Simulation summary

Crystal & Space group & Functional & Result \\
\hline
BiI$_{2}$Br & Pnma & r2SCAN+D3 & m*$_{DOS}$,h 6.02 m₀; energy separation to the next band at the valence band maximum 0.00 eV; smallest separation ΔE$_{min}$ to the next band for near-edge hole states 0.00 eV; limited electron DOS mass 1.58 m₀ \\
fluorite-type Al$_{2}$Pt & - & r2SCAN & room-temperature resistivity 6.9 uOhm cm \\